Calculated properties

When the N interstitial (Nᵢ) in monoclinic HfO₂ (charge 0, spin 1/2, about C1 symmetry, nucleus: O with 4 Hf at 2.16 to 2.25 Å, 2.76 Å from the atom with the most spin) is calculated with r2SCAN on HSE06 geometries (remark: in a test radical the isotropic part was over 25% off the all-electron value), the ¹⁷O A_iso is -15.9 MHz and the uniaxial hyperfine constant b of the oxygen-17 nucleus (A∥ = a + 2b) is -5.13 MHz.

When a vacancy–vacancy defect pair (VO–VSi) in α-quartz O₂Si (space group P3₂21) (charge -1, spin 1/2, about C1 symmetry, nucleus: O with 2 Si at 1.67 Å, part of the defect, 2.77 Å from the atom with the most spin) is calculated with HSE, the ¹⁷O A_iso is 1.13 MHz, the uniaxial hyperfine constant b of the oxygen-17 nucleus (A∥ = a + 2b) is -0.23 MHz, the ¹⁷O nuclear quadrupole coupling e²Qq/h is -8.12 MHz, the asymmetry parameter of the electric-field-gradient (EFG) tensor is 0.10 and the net unpaired spin inside the atomic Voronoi polyhedron is -0.001 electrons.

When substitutional La on the Al site (LaAl) in sapphire (Al₂O₃) (charge +1, spin 1/2, about C1 symmetry, nucleus: O with 4 Al at 1.84 to 1.99 Å, 2.75 Å from the atom with the most spin) is calculated with PBEsol on HSE06 geometries, the ¹⁷O A_iso is -2.39 MHz, the uniaxial hyperfine constant b of the oxygen-17 nucleus (A∥ = a + 2b) is -5.15 MHz, the ¹⁷O nuclear quadrupole coupling e²Qq/h is 2.01 MHz and the net unpaired spin inside the atomic Voronoi polyhedron is 0.031 electrons.